DFT results

crystal	symmetry	case	method	calculated band gap [eV]
LiCd$_2$AlSe$_4$	I-4, tetragonal	at 8 GPa	HSE06	3.1
BeCd$_3$S$_4$	I-42m, tetragonal	on the lattice of BeCd3Se4	GW (G₀W₀@HSE06)	2.6
Mo2BP	P63/mmc	on the lattice of Ta2BP	HSE06	0.0
NbOsBi	F-43m, cubic	on the lattice of NbOsSb	HSE06	1.0
Ag$_2$Au$_2$SnPbO$_4$	C2, monoclinic	-0.5% biaxial strain in the (001) plane	DD-r²SCANH	1.7
W$_2$RuPt$_3$Ni$_2$	Fmmm, orthorhombic	-	optB86b-vdW	0.0
ordered Sn$_{0.25}$Si$_{0.75}$O$_2$	Immm, orthorhombic	on the lattice of SnGe3O8	HSE06	3.9
Zn$_2$PAt	I-42d, tetragonal	-	HSE06	2.1
LiZrPtGa	F-43m, cubic	+3% biaxial strain in the (001) plane	DD-PBE0	1.5
Y$_2$Co$_2$RhGe	C2/m, monoclinic	-	r2SCAN	0.0
HfZrPt$_2$Se$_4$Te$_4$	Cm, monoclinic	-	r2SCAN	0.0
SrAgP	P63/mmc	-	HSE06	0.9